DFT results

| compound | space group | theory | remark | highest-frequency Γ mode without LO–TO splitting [cm^-1] |
|---|---|---|---|---|
| AlAsIn2Sb2 | No. 44 | SevenNet-0 (machine-learned potential) | without LO-TO splitting | 296 |